First-principles data

formula	space group	theory	theoretical bandgap [eV]	measured
PbTiO4	P2/c	HSE06	3.16	-
HgSb2O6	P-31m	HSE06	2.12	-
La3BiS6	P2_1/m	HSE06	1.78	-
Ba3In3Al2	Cmcm	r2SCAN	0.00	-
Y2PtZn	P2_1/m	r2SCAN	0.00	-
Sc2H3As3O9	Pnma	r2SCAN	4.48	-
monoclinic GaTe	C2/m	HSE06	1.68	band gap 1.8 eV (layered, 0 K)
Sn3WO6	R-3	HSE06	1.18	-
ScMnOs	Cmcm	r2SCAN	0.00	-
Nb4Fe2N	Fd-3m	r2SCAN	0.00	-
AgPF6	Fm-3m	r2SCAN+rVV10	3.79	-
Mn4Co8Ga3Si	Pm-3m	r2SCAN	0.00	-